According to harmonic transition-state theory on optB88-vdW//rev-vdW-DF2, the reaction Ru(tmm)(CO)3* + O* → Ru(CH2C(CH)CH2)(CO)3* + OH* on Ru(10-15) (tmm: trimethylenemethane) (remark: the same calculation in rev-vdW-DF2 missed its lab check on barriers; a lower path, on which other bonds change too, may exist; only an estimate, as no saddle converged) has a log10 of the forward rate constant in site⁻¹ s⁻¹ at 200 °C and unit coverages of -4.4, a log10 of the forward rate constant in site⁻¹ s⁻¹ at 300 °C and unit coverages of -1.4, a log10 of the forward rate constant in site⁻¹ s⁻¹ at 400 °C and unit coverages of 0.8 and a base-10 logarithm of the per-site reverse rate constant in s⁻¹ at 300 °C and unit coverages of -4.4.